MoN$_4$W$_3$ [Pmn2$_1$, no. 31] by PBEsol (remark: without LO-TO splitting) -> ω$_{max}$(Γ) 586 1/cm
Au$_2$SiTe$_4$ [I$\bar{4}$2m, no. 121] by PET-OMat-S (machine-learned potential) (remark: without LO-TO splitting) -> ω$_{max}$(Γ) 321 1/cm